Calculated properties

Q: What does r2SCAN+rVV10 give for Cl adatom on clean Ni(111) (1.20/nm² coverage)?
A: The shortest bond from adsorbate Cl to surface Ni is 2.28 Å.